First-principles data

ordered Rb0.5Li0.5O (P63/mmc, hexagonal) by PBEsol -> minimum optical phonon frequency ω_min at the Γ point (imaginary modes negative) -129.2 cm^-1, average high-frequency dielectric constant 3.032, isotropically averaged refractive index n(λ → ∞) 1.741, Δn (n_e − n_o) 0.175
V3S2Se4 (P-3m1, trigonal), lattice fixed to that of Sn3S2Se4 by rVV10 -> minimum optical phonon frequency ω_min at the Γ point (imaginary modes negative) -114.1 cm^-1
Ca3AlN3 (calcium aluminum nitride) (P4/mmm, tetragonal) by r²SCAN -> minimum optical phonon frequency ω_min at the Γ point (imaginary modes negative) 120.7 cm^-1
Rb2Mg2AsBi (P4mm) by PET-OMat-S (machine-learned potential) -> minimum optical phonon frequency ω_min at the Γ point (imaginary modes negative) 56.53 cm^-1
Ru-Al-Ni compound Ru2AlNi (Pmm2, orthorhombic) by MACE-MPA-0 (machine-learned potential) -> minimum optical phonon frequency ω_min at the Γ point (imaginary modes negative) 128.1 cm^-1
La-Pt-Au compound La2PtAu (R-3m, rhombohedral) by PET-OMat-S (machine-learned potential) -> minimum optical phonon frequency ω_min at the Γ point (imaginary modes negative) 66.22 cm^-1
AuBiAs (gold bismuth arsenide) (P3m1, trigonal) by r²SCAN -> minimum optical phonon frequency ω_min at the Γ point (imaginary modes negative) 46.79 cm^-1
PbGe4C (P3m1, trigonal) by HSE06 -> minimum optical phonon frequency ω_min at the Γ point (imaginary modes negative) 30.41 cm^-1
AlNbO4 (aluminum niobium oxide) (F-43m, cubic) by r²SCAN -> minimum optical phonon frequency ω_min at the Γ point (imaginary modes negative) 43.03 cm^-1
Ti-V-W compound Ti2VW (Fm-3m, cubic) by PBEsol -> minimum optical phonon frequency ω_min at the Γ point (imaginary modes negative) 109.4 cm^-1
ordered In0.6Al0.4As (R3m, rhombohedral) by r²SCAN -> minimum optical phonon frequency ω_min at the Γ point (imaginary modes negative) 35.32 cm^-1
LiGeP (P3m1, trigonal) by PET-MAD-S 1.6+D3(BJ) (machine-learned potential) -> minimum optical phonon frequency ω_min at the Γ point (imaginary modes negative) 134.0 cm^-1
K2Li2TiTe4 (potassium lithium titanium telluride) (C222, orthorhombic) by PBEsol -> minimum optical phonon frequency ω_min at the Γ point (imaginary modes negative) 24.10 cm^-1
Ti-Rh-Co-Ni compound Ti2Rh2Co3Ni (Fmmm, orthorhombic) by HSE06 -> minimum optical phonon frequency ω_min at the Γ point (imaginary modes negative) 115.7 cm^-1
CuY3N2S2 (P-4m2, tetragonal) by MACE-MPA-0 (machine-learned potential) -> minimum optical phonon frequency ω_min at the Γ point (imaginary modes negative) 38.54 cm^-1
In2GaAl3P6 (C222) by PET-MAD-S 1.6 (machine-learned potential) -> minimum optical phonon frequency ω_min at the Γ point (imaginary modes negative) 75.21 cm^-1, isotropic average of the lattice thermal conductivity tensor at 300 K 24.98 W/mK, directionally averaged lattice thermal conductivity at 300 K without isotope scattering 25.16 W/mK
Sn4SSeTe2 (R3m), +3.6% biaxial strain in the (11-20) plane, other dimensions held by PBEsol (remark: doubtful: the cells may differ in a second way, such as a distortion that only some of them made, so their differences needn't come from the stated change) -> minimum optical phonon frequency ω_min at the Γ point (imaginary modes negative) 39.36 cm^-1
Mg2PbSiPAs3 (P1, triclinic) by r²SCAN -> minimum optical phonon frequency ω_min at the Γ point (imaginary modes negative) 66.90 cm^-1
Sc-Ru-Ag compound Sc3RuAg2 (P4/mmm, tetragonal) by PBEsol -> minimum optical phonon frequency ω_min at the Γ point (imaginary modes negative) 77.70 cm^-1, basal-plane resistivity due to electron-phonon scattering at 300 K 17.16 μΩ·cm, c-axis electron-phonon resistivity at 300 K 12.03 μΩ·cm, electron-phonon coupling strength λ 0.280, 300 K electron mean free path 7.933 nm
VHfNbC3 (vanadium hafnium niobium carbide) (P-3m1, trigonal) by PET-OMAD-S (machine-learned potential) -> minimum optical phonon frequency ω_min at the Γ point (imaginary modes negative) 81.72 cm^-1
Sr2CuO4 (strontium copper oxide) (I4/mmm, tetragonal), at 16 GPa by PBEsol -> minimum optical phonon frequency ω_min at the Γ point (imaginary modes negative) 143.6 cm^-1
Mg-Y-Cu-Ga compound MgYCuGa (F-43m, cubic) by HSE06 -> minimum optical phonon frequency ω_min at the Γ point (imaginary modes negative) 99.58 cm^-1
ordered Mg0.5Hg0.5F2 (P4/mmm, tetragonal) by PBEsol -> minimum optical phonon frequency ω_min at the Γ point (imaginary modes negative) -50.08 cm^-1, average high-frequency dielectric constant 2.930, optical absorption threshold at 10 per micron 3.820 eV, 589 nm reflectivity 7.822 %, index of refraction n for 589 nm light 1.776, extinction coefficient k at 589 nm 0.000
Ni-Au-Cu-Sn compound NiAu2CuSn2 (Immm, orthorhombic), uniaxial [001] strain of +1.5% by PBEsol -> minimum optical phonon frequency ω_min at the Γ point (imaginary modes negative) 52.36 cm^-1